According to r2SCAN+SOC, the neutral copper vacancy in YPt2Cu in P4/mmm, no. 123 (32-atom cell, from the pure elements) (remark: doubtful: it includes the strain energy of another functional's geometry) has an E_form of 0.79 eV.
At the SevenNet-l3i5 (machine-learned potential) level, ordered Hf1.5Zr2.5C2SO in Pm, no. 6 shows a polycrystalline shear modulus in the Voigt-Reuss-Hill approximation of 74.29 GPa, an aggregate Young's modulus Y (VRH) of 197.4 GPa, a highest Γ-point phonon frequency of the simulation cell of 601.5 cm⁻¹, a formation energy referenced to the R-3m phases of Zr4C2SO and Hf4C2SO of 1.702 meV atom⁻¹, a Poisson's ratio (Voigt–Reuss–Hill average) of 0.329 and a polycrystalline P-wave velocity of 5.904 km s⁻¹.
According to r2SCAN+rVV10, the (100) surface of IrNi3B2 in C2/m (11.3 Å film) has a WF of 5.19 eV.
At the WC level, the (001) surface plane of IrSbP in P21/c, no. 14 (8.6 Å film) shows a WF of 4.75 eV.